{"compound": "InCrSe2", "space_group": "R3m", "method": "r2SCAN meta-GGA", "DOS at E_F [per eV per atom]": 0.15}
{"compound": "tetragonal Zr4PdZn3", "space_group": "#123", "method": "r2SCAN meta-GGA", "DOS at E_F [per eV per atom]": 0.49}